Computed values

r2SCAN+U predicts that AgAs3H2Mn3O12 (C2/c) has an energy separation to the next valence band of the same spin of 0.03 eV.
r2SCAN+rVV10 gives Cl6Na2NpRb (R3) an energy separation to the next valence band of the same spin of 0.11 eV and a depth of the opposite-spin valence-band top below the VBM of 2.70 eV.
DFT (r2SCAN) predicts that Br2EuH2O2Pb (Cm) has an energy separation to the next valence band of the same spin of 0.00 eV.
DFT (r2SCAN) gives CmCl3 (P63/m) an energy separation to the next valence band of the same spin of 0.00 eV.
r2SCAN+U gives Li4Ni3Mn(PO4)4 (Pm) an energy separation to the next valence band of the same spin of 0.09 eV and a depth of the opposite-spin valence-band top below the VBM of 1.25 eV.
r2SCAN+rVV10 gives Ag2CaCl8Tl (P2/m) an energy separation to the next valence band of the same spin of 0.07 eV.
r2SCAN+U predicts that Mg2Na3O6W (C2/m) has an energy separation to the next valence band of the same spin of 2.22 eV.
DFT (r2SCAN) gives O5RbRuSr2 (Immm) an energy separation to the next valence band of the same spin of 0.00 eV.
r2SCAN+U gives delafossite CuFeO2 (R-3m) an energy separation to the next valence band of the same spin of 0.00 eV.
r2SCAN+U gives MnO5Se (C2/c) an energy separation to the next valence band of the same spin of 0.02 eV.
r2SCAN+U predicts that La2MgMoO6 (P21/c) has an energy separation to the next valence band of the same spin of 0.00 eV.
DFT (r2SCAN) gives LaMgO6RuSr (Pc) an energy separation to the next valence band of the same spin of 0.00 eV.
r2SCAN+U+rVV10 predicts that AgI4MnTl (I-4) has an energy separation to the next valence band of the same spin of 0.10 eV.
r2SCAN+rVV10 gives Rb2Li2NpTe4 (C2/m) an energy separation to the next valence band of the same spin of 0.03 eV.
r2SCAN+U+rVV10 predicts that layered double perovskite Bi2Cl12Cs4Mn has an energy separation to the next valence band of the same spin of 0.15 eV.
r2SCAN+U predicts that GaO4VZn (C2/m) has an energy separation to the next valence band of the same spin of 0.00 eV.
r2SCAN+U gives Sr2Fe2F10·H2O (Cmce) an energy separation to the next valence band of the same spin of 0.00 eV.
DFT (r2SCAN) gives Na2BaNpF8 (I-4m2) an energy separation to the next valence band of the same spin of 0.00 eV and a depth of the opposite-spin valence-band top below the VBM of 2.58 eV.
r2SCAN+rVV10 gives AgBr6PuRb (P-31c) an energy separation to the next valence band of the same spin of 0.01 eV.
r2SCAN+U+rVV10 predicts that Cl4InMnTl (P21/m) has an energy separation to the next valence band of the same spin of 0.00 eV.
r2SCAN+U predicts that CaF8Li2U (I-4) has an energy separation to the next valence band of the same spin of 0.14 eV.
r2SCAN+rVV10 predicts that La3Na3PaS8 (R-3m) has an energy separation to the next valence band of the same spin of 2.39 eV and a depth of the opposite-spin valence-band top below the VBM of 2.34 eV.
r2SCAN+U+rVV10 gives Br5CaMnRb (C2/c) an energy separation to the next valence band of the same spin of 0.01 eV.
r2SCAN+U gives HfMnO6Y2 (P21/c) an energy separation to the next valence band of the same spin of 0.00 eV.
r2SCAN+U predicts that MgNiO4Pb (Imma) has an energy separation to the next valence band of the same spin of 0.35 eV.
r2SCAN+U predicts that CoIrLaO6Ra (P1) has an energy separation to the next valence band of the same spin of 0.31 eV.
r2SCAN+U gives B7ClNi3O13 (F-43c) an energy separation to the next valence band of the same spin of 0.00 eV.
DFT (r2SCAN) predicts that BaO5PuRb2 (Immm) has an energy separation to the next valence band of the same spin of 0.83 eV.
r2SCAN+U predicts that CaMnMo2O8 (I-4m2) has an energy separation to the next valence band of the same spin of 0.31 eV.
DFT (r2SCAN) predicts that Na2Cd2OsO6 (C2/m) has an energy separation to the next valence band of the same spin of 0.03 eV.
r2SCAN+U gives BaCoO2Cl (Cmcm) an energy separation to the next valence band of the same spin of 0.71 eV.
r2SCAN+U predicts that Ba2Fe2O5 (Imma) has an energy separation to the next valence band of the same spin of 0.00 eV.